Simulation summary

When orthorhombic Sn2GeTe3 (Immm, #71) is calculated with r2SCAN+rVV10, the interband ε2 (3 eV) is 12 and the interband ε2 (5 eV) is 1.9. We ran r²SCAN on orthorhombic CaMg5Rh6 (Immm, #71) and found that its mean Bader basin volume (Ca) is 11.1 Å³, its mean Bader basin volume (Mg) is 5.3 Å³ and its mean Bader basin volume (Rh) is 24.7 Å³. When monoclinic Sr2Ni2In3 (C2/m, #12) is calculated with r²SCAN, the quadrupole coupling size (Ni) is 7.93 MHz and the highest NQR line (Ni) is 4.20 MHz. We ran r2SCAN+rVV10 on monoclinic BaAgInTe3 (P2_1/m, #11) and found that its elastic constant (C44) is 17.4 GPa, its elastic constant (C55) is 12.3 GPa, its elastic constant (C66) is 13.0 GPa, its elastic constant (C15) is 2.6 GPa, its elastic constant (C25) is 5.8 GPa and its elastic constant (C35) is -0.1 GPa. When hcp krypton is calculated with HSE06, the theoretical least direct gap is 8.68 eV, the theoretical band gap with spin-orbit coupling is 8.44 eV and the theoretical least direct gap with spin-orbit coupling is 8.44 eV. Experimentally, Kr (solid) has a band gap of 11.6 eV (ionization to conduction band bottom). Experimentally, Kr (solid, Fm-3m) has a band gap of 11.7 eV (20 K, optical absorption). We ran r²SCAN on tetragonal NbIr5Al4 (P4/mmm, #123) and found that its volume is 13.9 Å³ per atom. We ran r²SCAN on orthorhombic Mg2NiIn2 (Ibam, #72) and found that its unscreened plasma energy of free electrons is 5.65 eV, its least unscreened plasma energy over polarisations is 4.75 eV, its lowest plasmon is 11.88 eV, its plasmonic quality −ε1/ε2 at 633 nm is 0.56, its sunlight absorbed by an opaque piece is 26 % and its daylight through a 10 nm film is 23 %. We ran r²SCAN on MoCr2Ga (Ama2) and found that its Curie Weiss temperature is -1700 K.